We ran PET-OMAD-S (machine-learned potential) on monoclinic In₅P₂AsBi₂ [No. 8] (remark: without LO-TO splitting) and found that its highest-frequency Γ mode without LO–TO splitting is 305 cm-1.
We ran MACE-MPA-0 (machine-learned potential) on orthorhombic WO₃ [No. 63] (remark: without LO-TO splitting) and found that its highest-frequency Γ mode without LO–TO splitting is 867 cm-1.
We ran PET-OMat-S (machine-learned potential) on tetragonal Os₂HfMgC₄ [No. 99] (remark: without LO-TO splitting) and found that its highest-frequency Γ mode without LO–TO splitting is 1201 cm-1.
When PbSb2Te4 [I-4m2] is calculated with MACE-MPA-0 (machine-learned potential) (remark: without LO-TO splitting), the highest-frequency Γ mode without LO–TO splitting is 109 cm-1.